Calculated properties

CaNiSi2 in Cmmm was studied in DFT (PBEsol), where its bulk modulus equals 103 GPa.
FeRhPdGa in F-43m was studied in DFT (r2SCAN), where its volume equals 14 Å³/atom.